DFT results

At the r²SCAN level, Sr$_4$AgO$_4$(O$_2$) (C2/c) shows a mean atomic volume of 15.5 Å^3/atom.
According to r²SCAN+D4, GeSe (Pnma) (spin-paired calculation) has a density of 4.90 g/cm3. In the lab, GeSe (orthorhombic, Pnma) shows a density of 5.6 g/cm³ (298 K).
At the r²SCAN level, Eu$_2$Pd$_6$Si (R-3m) shows a formation energy per atom of -0.79 eV/atom.
According to r²SCAN+rVV10, BiAsS4 (P21) has a bulk modulus B$_0$ of 21 GPa.
According to r²SCAN, Ti$_{21}$Ge$_{11}$ (Amm2) has a mean atomic volume of 16.1 Å^3/atom.
According to r²SCAN, CaHf$_2$TiRu$_4$ (R-3m) has a modulus of elasticity in shear of 81 GPa and an E of 208 GPa.
According to r²SCAN+rVV10, HgSbTeF$_7$ (P-1) has a density of 5.75 g/cm3 and an atomisation energy per atom of 3.30 eV/atom.
According to r²SCAN+rVV10, Tl$_4$In$_3$AlS$_8$ (Cc) has a modulus of elasticity in shear of 10 GPa and an E of 27 GPa.
According to r²SCAN, Tl6Ti5Nb7O30 (Cm) (remark: the magnetic order is undecided) has a largest atom-resolved magnetic moment of 0.06 μB, a saturation magnetization of 0.02 T, an unsigned degree of spin polarisation at E$_F$ of 74 % and an energy of the lowest non-ferromagnetic order relative to the ferromagnetic state of 1 meV per magnetic atom.
At the HSE06 level, ZnSiN$_2$ (Pmc2$_1$) shows a formation energy per atom of -0.82 eV/atom.
At the r²SCAN level, CrRe$_3$N$_2$ (P-6m2) (spin-paired calculation) shows a density of 16.29 g/cm3, an atomisation energy per atom of 6.16 eV/atom and a density of states at the Fermi level of 0.56 per eV per atom.
According to the study of adsorption in HSE06+D4 (starting from r²SCAN's structures), the NaPb$_3$SnV$_3$O$_{12}$ (0001) surface (P-3) (slab: large) has an adsorption energy E$_{ads}$ of OH calculated using HSE06 with the D4 dispersion correction of 1.20 eV.
At the r²SCAN level, Ti17Ru25Rh6Ge16 (I-43m) (remark: the magnetic order is undecided) shows a total magnetic moment per atom of 0.03 Bohr magnetons per atom.
At the r²SCAN level, the Fe$_3$Al$_4$ (10-1) surface (C2/m) shows a WF of 4.33 eV.
At the r²SCAN+U level, MnTiO$_4$ (P2$_1$2$_1$2) shows a bulk modulus B$_0$ of 227 GPa.
At the B3LYP level, Ba$_{16}$ThSn$_{15}$O$_{48}$ (Fm-3m) shows a density of 6.99 g/cm3 and an energy above the lowest-energy combination of other phases of 8 meV per atom.